Simulation summary

We ran HSE06//r2SCAN+rVV10 on the removal of one surface atom as SiF(g) on Si0.5Ge0.5(100), with OH on each dimer's Si and H on its Ge, on alternate sides of the row, after replacing 2.4 OH per nm² by F (simulation cell with a 1.23 nm² cross-section parallel to the surface) (remark: not checked against measurements; an upper bound; one random arrangement of the alloy) and found that its removal energy (at the easiest site found, with any ligands taken from the surface) is 5.53 eV. We ran r2SCAN+rVV10 on the removal of one surface atom as IrH(g) on Ir(111) surface carrying 15.7 adsorbed hydrogen atoms per nm², with no termination before adsorption (simulation cell with a 0.76 nm² cross-section parallel to the surface) (remark: not checked against measurements; an upper bound) and found that its removal energy (at the easiest site found, with any ligands taken from the surface) is 7.50 eV. We ran rev-vdW-DF2//r2SCAN+rVV10 on the removal of one surface atom as HfCl4(g) on initially clean amorphous HfO2 after adsorption of 5.0 HCl/nm² (simulation cell with a 1.20 nm² cross-section parallel to the surface) (remark: not checked against measurements; a rebuilt layer, which a real surface needn't reach; an upper bound; one patch of a glass that a learned potential made) and found that its removal energy (at the easiest site found, with any ligands taken from the surface) is 4.11 eV. When the removal of one surface atom as AlCl2(g) on initially bare Al(100), after adsorbing 9.4 Cl per nm² (1.27 nm² cell) is calculated with RPBE//r2SCAN+rVV10 (remark: not checked against measurements; a rebuilt layer, which a real surface needn't reach; an upper bound), the removal energy (at the easiest site found, with any ligands taken from the surface) is 1.44 eV. We ran HSE06//r2SCAN+rVV10 on the removal of one surface atom as MoCl5(g) on monolayer MoS2 with Cl_S substitutions at a density of 11.5 nm⁻² (simulation cell with a 1.40 nm² cross-section parallel to the surface) (remark: not checked against measurements; an upper bound; its electronic state is in doubt) and found that its removal energy (at the easiest site found, with any ligands taken from the surface) is 9.02 eV. We ran r2SCAN+rVV10 on the removal of one surface atom as H2O(g) on initially bare α-Al2O3(0001) slab carrying 2.9 adsorbed HF per nm² (simulation cell with a 1.37 nm² cross-section parallel to the surface) (remark: not checked against measurements; an upper bound) and found that its removal energy (at the easiest site found, with any ligands taken from the surface) is 2.77 eV. When the removal of one surface atom as Ti(g) on initially bare TiN(100), after replacing 11.2 N per nm² by 2 O each (0.71 nm² cell) is calculated with r2SCAN+rVV10 (remark: not checked against measurements; a rebuilt layer, which a real surface needn't reach; an upper bound), the removal energy (at the easiest site found, with any ligands taken from the surface) is 7.89 eV. We ran RPBE//r2SCAN+rVV10 on the removal of one surface atom as SiF4(g) on alpha-cristobalite SiO2(101) bearing 4.9 × 10¹⁴ F atoms/cm², after subsequent adsorption of 3.7 × 10¹⁴ HF molecules/cm² (simulation cell with a 1.63 nm² cross-section parallel to the surface) (remark: not checked against measurements; a rebuilt layer, which a real surface needn't reach; an upper bound) and found that its removal energy (at the easiest site found, with any ligands taken from the surface) is 1.31 eV. We ran RPBE//r2SCAN+rVV10 on the removal of one surface atom as SiBr4(g) on (0001) surface of β-Si3N4 bearing 6.0 NH2 and 6.0 NH per nm², after 6.0 NH2 per nm² were replaced by Br (simulation cell with a 1.50 nm² cross-section parallel to the surface) (remark: not checked against measurements; an upper bound) and found that its removal energy (at the easiest site found, with any ligands taken from the surface) is 5.08 eV. When the removal of one surface atom as GeBr2(g) on Br-adsorbed Ge(100) (θ = 12.5 Br/nm², clean starting surface: p(2×2), buckled dimers) (simulation cell with a 1.28 nm² cross-section parallel to the surface) is calculated with HSE06//r2SCAN+rVV10 (remark: not checked against measurements; a rebuilt layer, which a real surface needn't reach; an upper bound), the removal energy (at the easiest site found, with any ligands taken from the surface) is 1.25 eV. When the removal of one surface atom as H2O(g) on β-Ga2O3(010) prehydroxylated to 5.8 terminal and 5.8 bridging OH per nm² and then covered with 0.7 adsorbed HCl per nm² (simulation cell with a 1.37 nm² cross-section parallel to the surface) is calculated with RPBE//r2SCAN+rVV10 (remark: not checked against measurements; an upper bound), the removal energy (at the easiest site found, with any ligands taken from the surface) is 0.18 eV. When the removal of one surface atom as AlCl3(g) on initially bare AlN(10-10), after replacing 2.2 N per nm² by 3 Cl each (simulation cell with a 0.93 nm² cross-section parallel to the surface) is calculated with HSE06//r2SCAN+rVV10 (remark: not checked against measurements; an upper bound), the removal energy (at the easiest site found, with any ligands taken from the surface) is 4.91 eV. We ran RPBE//r2SCAN+rVV10 on the removal of one surface atom as SiH2(g) on Si(111), with one H on each top Si atom, after adsorbing 1.7 HCl per nm² (1.15 nm² cell) (remark: not checked against measurements; a rebuilt layer, which a real surface needn't reach; an upper bound) and found that its removal energy (at the easiest site found, with any ligands taken from the surface) is 3.54 eV. When the removal of one surface atom as PCl3(g) on initially bare InP(110), after adsorbing 5.4 Cl per nm² (1.47 nm² cell) is calculated with rev-vdW-DF2//r2SCAN+rVV10 (remark: not checked against measurements; a rebuilt layer, which a real surface needn't reach; an upper bound), the removal energy (at the easiest site found, with any ligands taken from the surface) is 2.79 eV. When the removal of one surface atom as RhO2(g) on initially bare Rh(100), after adsorbing 3.5 O per nm² (1.15 nm² cell) is calculated with RPBE//r2SCAN+rVV10 (remark: not checked against measurements; an upper bound), the removal energy (at the easiest site found, with any ligands taken from the surface) is 5.01 eV. We ran rev-vdW-DF2//r2SCAN+rVV10 on the removal of one surface atom as Cu(g) on Cu(111) surface carrying 18.2 adsorbed fluorine atoms per nm², with no termination before adsorption (simulation cell with a 0.66 nm² cross-section parallel to the surface) (remark: not checked against measurements; a rebuilt layer, which a real surface needn't reach; an upper bound) and found that its removal energy (at the easiest site found, with any ligands taken from the surface) is 3.45 eV.